First-principles data

Ba2CoMnAl2F14 in #15 / r2SCAN+U / ⟨V_Bader⟩(Ba) 23.0 Å^3 / ⟨V_Bader⟩(Co) 9.1 Å^3 / ⟨V_Bader⟩(Mn) 10.1 Å^3 / ⟨V_Bader⟩(Al) 3.0 Å^3 / ⟨V_Bader⟩(F) 13.0 Å^3
CrCo2ZnC in #123 / DFT (r2SCAN) / Co quadrupolar coupling constant CQ (absolute value) 59.5 MHz / max. NQR freq. (Co) 12.6 MHz / principal EFG component Vzz at the Zn site 1.37 ×10²¹ V/m² / asymmetry parameter η of the Zn EFG tensor 0.00 / Zn quadrupolar coupling constant CQ (absolute value) 4.05 MHz / max. NQR freq. (Zn) 1.22 MHz
La6Pt13Al4 in #229 / DFT (r2SCAN) / mean atomic volume 20.1 Å³/atom
HfTa5Nb6 in #71 / DFT (r2SCAN) / Hf 5d partial density of states at the Fermi level per eV per Hf atom 1.18 / Ta 5d partial density of states at the Fermi level per eV per Ta atom 1.10 / Nb 4d partial density of states at the Fermi level per eV per Nb atom 1.25
Zr5InBi3 in #193 / DFT (r2SCAN) / N(EF) with SOC 0.31 per eV per atom
BaIrPd2In4 in #166 / DFT (r2SCAN) / imaginary dielectric function ε2 (interband only) at 0.5 eV 24 / imaginary dielectric function ε2 (interband only) at 0.75 eV 26 / imaginary dielectric function ε2 (interband only) at 1 eV 27 / imaginary dielectric function ε2 (interband only) at 1.25 eV 22 / imaginary dielectric function ε2 (interband only) at 1.5 eV 18 / imaginary dielectric function ε2 (interband only) at 2 eV 12
Zr6RuTe2 in #189 / DFT (r2SCAN) (remark: metallic, and in good metals electrons carry most of the heat) / Wiedemann–Franz electronic thermal conductivity at 300 K 12 W/(m·K) / Pugh ratio (K/G) 2.00 / vl 5.13 km s⁻¹ / transverse sound velocity 2.81 km s⁻¹ / average sound velocity 3.13 km s⁻¹ / θ_Debye 334 K / minimum lattice thermal conductivity κ_min 0.77 W/(m·K)
La2Mg2Al15 in #166 / DFT (r2SCAN) / N(EF) 0.47 per eV per atom
La3Sn in #221 / DFT (r2SCAN) / bare plasma frequency ωpl 4.01 eV / root-mean-square Fermi velocity 3.92 ×10⁵ m/s / figure of merit ρ0λ 12.8 ×10⁻¹⁶ Ω m² / spin polarisation of the current -11 %
Ca2Rh4Sn3Ge in P-4m2 / DFT (r2SCAN) / bulk modulus B0 109 GPa
Tl5BiF8 in #166 / DFT (r2SCAN) / enthalpy of formation -2.02 eV per atom
Ce2Ni5Zn2 in #166 / DFT (r2SCAN) / bare plasma frequency ωpl 2.13 eV / root-mean-square Fermi velocity 1.56 ×10⁵ m/s / figure of merit ρ0λ 21.1 ×10⁻¹⁶ Ω m² / lowest free-carrier plasma energy 1.90 eV / plasma frequency along the direction where it is highest 2.24 eV / resistivity scaling figure of merit ρλ for the best axis 19.1 ×10⁻¹⁶ Ω m²